DFT results

WAl5(10-11) (space group P6_322, hexagonal), outer planes as cut: Al/Al/Al/Al at depths of 0.0/0.3/0.6/1.0 Å, number 3 by rising energy of 3 such terminations, which differ deeper down; rev-vdW-DF2 (remark: not checked against measurements); workfunction 4.35 eV
amorphous indium gallium zinc oxide with an atomic ratio of In:Ga:Zn = 1:3:2, Ga atom (bonded to 5 O; 3.18 Å from the defect) at an O vacancy holding one H (charge -1; as H on metal; the missing O was bonded to 3 Ga; nearest metals Ga at 1.4 Å, In at 2.1 Å, Zn at 2.4 Å, Ga at 3.3 Å and Ga at 3.4 Å); HSE06 on r2SCAN geometries (remark: such values missed their lab check; a learned potential made the glass; metals trap two of the electrons, and in HSE06 such forms are almost never as stable as charge +1); ⁷¹Ga quadrupole coupling C_Q (eQV_zz/h) 21.0 MHz
CH2NH(a) → CHNH(a) + H(a) on the Si-terminated (10-12) face of TaSi2; harmonic transition-state theory on r2SCAN+rVV10//rev-vdW-DF2 (remark: the same calculation in rev-vdW-DF2 missed its lab check on barriers); log10 of the site-normalized backward rate constant in s⁻¹ at unit coverages, 300 °C 6.3; log10 of the reaction probability per incident gas molecule at 300 °C 0.0
surface reaction Al(N(CH3)2)3(ads) + TiI4(ads) → Al(N(CH3)2)3I(ads) + TiI3(ads) on Al-terminated γ-TiAl(110); harmonic transition-state theory on rev-vdW-DF2 (remark: this method missed its lab check on barriers; an adsorbed state has a lower form, perhaps behind a barrier; the program warned about an electronic state; close to its periodic image, so may depend on the cell's size; a lower minimum lies just before the saddle); log10 k_fwd (s⁻¹ per site, unit coverages) at 200 °C 13.0; log10 k_fwd (s⁻¹ per site, unit coverages) at 300 °C 13.1; log10 k_fwd (s⁻¹ per site, unit coverages) at 400 °C 13.1
Al(CH3)2 adsorbed on the Al-terminated RuAl(100) surface pre-covered by 22.3 Ru nm⁻², supercell area of 1.07 nm²; rev-vdW-DF2 (remark: the program warned about an electronic state; an adsorbed state may be short-lived; the layer is metastable); q_Bader(ads) 0.80 e; adsorption-induced work function shift Δφ -0.63 eV; highest harmonic wavenumber of the adsorbate 3014 1/cm
clean (110) surface of tungsten, HfCl4 adsorbed on a full inhibitor layer of ethanethiol (bound by EtSH → C2H5S* + ½ H2; 6.1 per nm²), less one molecule per cell,, at a gas pressure of 10 Pa, in a 1.48 nm² simulation cell; transition-state theory on r2SCAN+rVV10 (remark: not checked against measurements; it binds more strongly between the inhibitors; rates may be too high at low temperature; with estimated vibrations); log10(θ) at adsorption-desorption equilibrium for the intact molecule, 250 °C, reactions ignored -8.3
bare Cu(111), S atom (bonded to 2 H, and to Cu of the surface) of intact adsorbed H2S, coverage 1.14 per nm²; r2SCAN ΔSCF on r2SCAN+rVV10 geometries (remark: not checked against measurements); S 2p3/2 CLS relative to S coordinated to 2 H in an isolated H2S molecule, with the pre-adsorption surface work function added -1.32 eV; initial-state S 2p3/2 binding energy shift (vs. S bound to 2 H in gaseous H2S, work function of the adsorbate-free surface added) 2.04 eV; screening contribution to the S 2p3/2 binding energy shift with respect to S bound to 2 H in gaseous H2S, with the work function of the adsorbate-free surface added -3.36 eV
the gas-phase dissociation SiPhCl2⁺ → SiPhCl + Cl⁺; ωB97M-V//ωB97X-D3(BJ) (remark: not checked against measurements); D(0 K) 9.43 eV
SiO2(101) (α-cristobalite, single SiOH: 4.9 nm⁻²), surface O atom (bonded to Si; accepting an H bond from N, accepting 2 H bonds from O; 0.3 Å below the adsorbate-free surface's top heavy atom) beside reacted N,N'-dimethylacetamidine (turned into C4H11N2 (with H from the slab, with no bond to the surface)), adsorbed at an areal density of 0.61/nm²; r2SCAN on r2SCAN+rVV10 geometries (remark: other products may be lower); ground-state QTAIM charge of O -1.54 e; final-state Bader charge of O, including the core-hole charge -0.86 e
Na in place of Ba at the 180° domain wall on (100) in tetragonal BaTiO3, with a and b clamped to SrTiO3, charge -1, defect at (0, 0, 0) of the non-polar parent's cell, one defect per 65 Å² of wall, wall moving held flat; HSE06 on r2SCAN+rVV10 geometries (remark: not checked against measurements; may not be converged with the cell's length); barrier to domain-wall motion in the defect-free reference, same wall area 0.413 eV
a-Si3N4 with 4.3 NH2/nm² and 4.3 NH/nm², reaction N-H* + SiMe2Cl2 → N-SiMe2Cl* + HCl (SiMe2Cl2 = dichlorodimethylsilane), at a gas pressure of 10 Pa, in a 1.16 nm² simulation cell; transition-state theory on r2SCAN+rVV10 (remark: this method missed its lab check on sticking probabilities; its edge-sharing tetrahedra may be unusually reactive; one patch of a glass that a learned potential made; other bonds change too; the adsorbed by-product has given its proton to another atom; the slab has a lower form); log k_b (base 10, backward reaction, s⁻¹) at 250 °C -0.4
HfO2 on Si(001), O atom (bonded to 2 Si at 1.59 to 1.67 Å with an angle of 144°; 1.6 Å from the defect's centre; 0.2 Å into the Si from the interface) at a Si dangling bond (backed by two Si and one O) (charge +1; 1.1 Å into the Si from the interface) in a stack; r2SCAN ΔSCF on HSE06 geometries (remark: atoms' shifts narrowly missed their lab check; one small model of the interface; includes this model's interface dipole); oxygen 1s binding energy minus its average over the interior of the amorphous HfO2 lacking the defect 1.28 eV
reaction Rh(C2H4)2Cp(g) + 15/2 H2(g) → Rh(s) + 2 C2H4(g) + 5 CH4(g); rev-vdW-DF2 (remark: this method missed its lab check, putting depositions too far uphill); electronic reaction energy ΔE_r -5.69 eV; thermodynamic driving force as ΔG of reaction at 200 °C, each gas at 1 bar -4.26 eV; thermodynamic driving force as ΔG of reaction at 300 °C, each gas at 1 bar -4.19 eV; thermodynamic driving force as ΔG of reaction at 400 °C, each gas at 1 bar -4.08 eV
gas-phase DEA channel SnH2(OH2) + e⁻ → SnH(OH2)⁻ (as loosely bound fragments) + H; r2SCAN-D4//ωB97X-D3(BJ) (remark: not checked against measurements); 0 K thermochemical threshold energy 1.37 eV
amorphous In-Zn-O with In:Zn = 5:1, O atom (neighbours In at 2.14 Å (which has 5 O), In at 2.23 Å (6 O), In at 2.27 Å (6 O), In at 2.34 Å (4 O); 4.75 Å from the defect) at an O vacancy holding one H (charge 0; as H on metal; the missing O was bonded to 3 In and 1 Zn; nearest metals Zn at 2.1 Å, In at 2.1 Å, In at 2.2 Å, In at 2.4 Å and In at 3.4 Å); LAK on r2SCAN geometries (remark: not checked against measurements; a learned potential made the glass; it may ionize in a larger cell; this form is never the stable one in HSE06); ¹⁷O isotropic hyperfine coupling constant -57.2 MHz; principal value of A(¹⁷O) with the smallest magnitude -47.7 MHz; principal ¹⁷O hyperfine coupling constant of intermediate magnitude -47.8 MHz; largest-magnitude principal value of the ¹⁷O hyperfine tensor -76.2 MHz
homogeneous gas-phase protolytic reaction between Al(CH3)3 and H2O2 producing Al(CH3)2(OOH) and CH4; ωB97X-D3(BJ); S(TS) − S(separated reactants) at 298 K and 1 bar on the singlet spin surface -158.2 J/(mol K); zero-point vibrational energy contribution to the enthalpy of activation from separated reactants along the singlet path -1.7 kJ mol⁻¹
the reaction cyclo[CH(SiI2)CHCHCHCH]* → (Cp)* + SiI2* on Ru/Si-terminated CsCl-type RuSi(110); r2SCAN+rVV10//rev-vdW-DF2 (remark: the same calculation in rev-vdW-DF2 missed its lab check); reaction barrier measured from the adsorbed reactant 1.02 eV
CHNC(CH3)NC* → CNC(CH3)NC* + H* on Co/Si-terminated CoSi(100); optB88-vdW//rev-vdW-DF2 (remark: not checked against measurements); ΔE_rxn (species adsorbed separately) 0.37 eV
freestanding Hf0.5Zr0.5O2 membrane with (100) faces and 6 cation layers, derived from the centrosymmetric Pbcn polymorph, (hkl) in the 4.9 × 5.7 × 5.2 Å cell setting, Hf/Zr ordered in alternate planes, in-plane ε_xx = ε_yy = -1.5%, no adsorbates; one-shot HSE06 on r2SCAN+rVV10 orbitals and geometries (remark: not checked against measurements; it may have no barrier to the lower form; only metastable; the k-mesh can miss a band edge); ionization energy (IE) on the side with the higher vacuum energy 8.45 eV; ionization potential (IP) at the face with the lower vacuum level 8.01 eV; depth of the conduction band minimum below the higher of the two surface vacuum levels 3.20 eV; χ (surface with lower E_vac) 2.76 eV; calculated band gap (counting any surface states) 5.24 eV
TiCl4 adsorbed on hydroxylated bixbyite Y2O3(111), with 3.1 bridging OH per nm², coverage 0.52 per nm², intact; RPBE-D3//r2SCAN+rVV10 (remark: not checked against measurements; at best metastable, as a reacted form is lower in r2SCAN+rVV10); electronic adsorption energy ΔE_ads, exothermic negative -2.83 eV
TiSi2 (space group Fddd, orthorhombic), C54, lattice parameters b < a < c, under purely uniaxial tensile stress in the [101] direction; r2SCAN; [010] lateral strain at a longitudinal tensile strain of 1% -0.1 %; [010] lateral strain at a longitudinal tensile strain of 2.5% -0.2 %; [010] lateral strain at a longitudinal tensile strain of 5% -0.5 %; [010] lateral strain at a longitudinal tensile strain of 7.5% -0.7 %; [010] lateral strain at a longitudinal tensile strain of 10% -1.0 %; [010] lateral strain at a longitudinal tensile strain of 12.5% -1.4 %
CO* on Ru(0001), supercell area of 1.02 nm²; rev-vdW-DF2; work function at a coverage of 12.8 per nm² 7.05 eV; q_Bader per adsorbate (average, 12.8 nm⁻²) -0.24 e; work function at a coverage of 15.7 per nm² 7.84 eV; q_Bader per adsorbate (average, 15.7 nm⁻²) -0.26 e
reaction HCl* → Cl* + H* on Al-terminated θ-CuAl2(001) precovered with 5.5 Cl per nm², supercell area of 1.46 nm²; harmonic transition-state theory on RPBE//rev-vdW-DF2; log10 of the site-normalized backward rate constant in s⁻¹ at unit coverages, 300 °C 3.9
GaN, potassium substituting for gallium (K_Ga), lowest formation energy configuration for each q; HSE06 (remark: not checked against measurements); trace of the relaxation volume tensor for q = -1, E_F at the VBM 15.2 Å^3; relaxation volume for q = -1, E_F at the CBM 9.1 Å^3; gradient of formation energy against tensile biaxial strain, (001) plane, charge -1, p-type limit (E_F at VBM) -290 meV/%; minimum ∂E_form/∂ε over orientations, uniaxial tension along [100] with lateral relaxation, charge state -1, Fermi level at E_v -103 meV/%; max. dE_f/dε over orientations (uniaxial stress ∥ [100], tensile ε > 0, q = -1, E_F = E_VBM) -90 meV/%